Computed values

Q: What does DFT (PBEsol) give for orthorhombic ScFeO3 (scandium iron oxide) (Amm2, orthorhombic) (remark: not the ground state)?
A: The mass density is 4.004 g/cm^3, the mean nearest-neighbor separation is 1.933 Å, the lattice parameter a is 3.263 Å, the lattice constant b is 3.891 Å, the c-axis length is 9.723 Å and the average nearest-neighbor distance at the 6-coordinate Sc site is 2.105 Å.

Q: What does DFT (r2SCAN) give for cubic ordered BaZn0.5Cd0.5 (Fm-3m, cubic)?
A: The mass density is 5.202 g/cm^3, the mean nearest-neighbor separation is 3.606 Å, the lattice parameter a is 8.329 Å and the average nearest-neighbor distance at the 8-coordinate Cd site is 3.606 Å.